| formula | system | theory | remark | harmonic wavenumber [cm-1] |
|---|---|---|---|---|
| amorphous SiO2 with a surface OH density of 4.1 nm⁻² | band of the rock of CH3 bonded to C (mixed with the rock of CH3 bonded to N; the higher in wavenumber of 2 such; one mode per cell) at the reacting site before the step O-H* + (O)2Hf(NEtMe)2* → (O)3Hf(NEtMe)* + HNEtMe (earlier: Hf(NEtMe)4 binds at O-H and loses NEtMe as HNEtMe, then the grafted group loses NEtMe as HNEtMe to another O-H), simulation cell of 1.5 nm² | r2SCAN+rVV10 | such values missed their lab check in r2SCAN+rVV10; one small patch, and a learned potential made the glass | 1076 |